Simulation summary

| compound | case | functional | remark | C_Q (e²qQ/h) of ¹¹⁵In [MHz] |
|---|---|---|---|---|
| amorphous InGaZnO4 with a low mass density of 5.53 g cm⁻³ | In atom (bonded to 5 O; 3.45 Å from the defect) at interstitial H (charge -1; as H on metal; nearest metals Ga at 1.5 Å, Ga at 2.5 Å, Zn at 2.8 Å, Ga at 3.3 Å and Ga at 3.4 Å) | HSE06 on r2SCAN geometries | such values missed their lab check, which had only other elements; a learned potential made the glass; usually not the lowest form at this charge; includes a lasting rearrangement of the glass | 238 |